AgRh3La2Ge4 in #115 | r2SCAN | mean Bader basin volume (La): 21.3 Å³ | mean Bader basin volume (Rh): 20.4 Å³ | mean Bader basin volume (Ag): 18.9 Å³ | mean Bader basin volume (Ge): 17.3 Å³
ZrCu2Se3 in #12 | r2SCAN | mean Bader basin volume (Cu): 14.0 Å³ | mean Bader basin volume (Zr): 13.6 Å³ | mean Bader basin volume (Se): 28.6 Å³
ZnMgGeO4 in #74 | r2SCAN | mean Bader basin volume (Mg): 4.4 Å³ | mean Bader basin volume (Zn): 8.3 Å³ | mean Bader basin volume (Ge): 7.8 Å³ | mean Bader basin volume (O): 12.7 Å³
Ti2KBr7 in #11 | r2SCAN+U+rVV10 | mean Bader basin volume (K): 24.8 Å³ | mean Bader basin volume (Ti): 10.3 Å³ | mean Bader basin volume (Br): 35.9 Å³